With HSE06@PBE, we obtain for a sheet of MoSSe a calculated band gap Eg of 2.26 eV.